Computed values

MgCa2GeN in P4/mmm, #123 was studied in HSE06 hybrid DFT, where its density of states within about 0.2 eV of the Fermi energy equals 0.301 states/eV per atom, its modulus of rigidity (Hill average) equals 53.24 GPa, its polycrystalline Young's modulus (Hill) equals 125.8 GPa, its elastic stiffness coefficient c11 equals 125.7 GPa, its elastic stiffness coefficient c12 equals 16.87 GPa and its elastic stiffness coefficient c13 equals 42.02 GPa.

InCd3 in Pm-3m, #221 (+1.6% biaxial strain in the (001) plane) was studied in r2SCAN meta-GGA, where its density of states within about 0.2 eV of the Fermi energy equals 0.333 states/eV per atom, its mean magnitude of the group velocity on the Fermi surface equals 14.50 10⁵ m/s and its average in-plane normal stress (+ tensile, − compressive) equals 1.330 GPa.

Ga2WOF5 in I4mm, #107 was studied in r2SCAN meta-GGA (remark: doubtful: the average over energy may be far from the value at the Fermi level itself, and can even change the other way), where its density of states within about 0.2 eV of the Fermi energy equals 0.590 states/eV per atom.

TaRh3 in I4/mmm was studied in r2SCAN meta-GGA, where its density of states within about 0.2 eV of the Fermi energy equals 0.689 states/eV per atom, its modulus of rigidity (Hill average) equals 149.1 GPa, its polycrystalline Young's modulus (Hill) equals 380.2 GPa, its elastic stiffness coefficient c11 equals 414.4 GPa, its elastic stiffness coefficient c12 equals 220.9 GPa and its elastic stiffness coefficient c13 equals 208.1 GPa.